crystal & symmetry & theory & result & experimental value \\
\hline
La2Rh3CuGe4 & P-4m2 & r2SCAN meta-GGA & density ρ 8.40 g/cm^3; E_hull (compound itself excluded from the hull) 36 meV atom⁻¹; cohesive energy per atom 5.19 eV per atom; D(EF) 0.59 per eV per atom & - \\
Al₂SiO₅ & No. 155 & r2SCAN meta-GGA & density ρ 3.25 g/cm^3; E_hull (compound itself excluded from the hull) 28 meV atom⁻¹; cohesive energy per atom 6.44 eV per atom & Al2SiO5 (andalusite, Pnnm): density = 3.2 g/cm³ (approximate) \\